Simulation summary

According to ωB97X-D3(BJ), the transition state for conversion of ReF₆ and CH₃OH into Re(CH₃O)F₅ and HF by homogeneous vapor-phase protonolysis (on the S = 1/2 spin surface) has a r_H–F (forming bond) of 1.07 Å and a BO_Mayer(H–F) of the forming bond of 0.61.

According to ωB97X-D3(BJ), the transition state of the gas-phase protolysis RhF6 + CH3OH → Rh(CH3O)F5 + HF (quartet path) (remark: a structure keeps a stray imaginary mode) has a r_H–F (forming bond) of 0.95 Å and a BO_Mayer(H–F) of the forming bond of 0.88.

According to ωB97X-D3(BJ), the reactant complex (RC) of the protolysis Hf(CH₃O)₃F(g) + CH₃OH(g) → Hf(CH₃O)₄(g) + HF(g) (spin multiplicity 1) has a H-F internuclear distance for the bond formed in going from reactants to products of 3.30 Å and a H-F MBO (bond formed on reaction) of 0.00.

According to ωB97X-D3(BJ), the gas-phase proton-transfer reaction IrF₆ + H₂O₂ → Ir(OOH)F₅ + HF has a length of the newly formed H–F bond in the second product of 0.93 Å and a BO_Mayer(H–F) of the new bond in product 2 of 0.97.

According to ωB97X-D3(BJ), the reactant complex (RC) of the protolysis TaH₂F₃(g) + H₂(g) → TaH₃F₂(g) + HF(g) (spin multiplicity 1) has a H-F internuclear distance for the bond formed in going from reactants to products of 2.67 Å and a H-F MBO (bond formed on reaction) of 0.00.

According to ωB97X-D3(BJ), the post-reaction adduct of the vapor-phase protonolysis PtF₆ + (CH₃)₂NNH₂ → Pt(CH₃N(CH₃)NH)F₅ + HF (triplet state) has a H-F internuclear distance for the bond formed in going from reactants to products of 0.96 Å and a H-F MBO (bond formed on reaction) of 0.88.

At the ωB97X-D3(BJ) level, the transition state for conversion of WOF₄ and HBr into WOBrF₃ and HF by homogeneous vapor-phase protonolysis (on the singlet potential energy surface) shows a r_H–F (forming bond) of 1.14 Å and a BO_Mayer(H–F) of the forming bond of 0.48.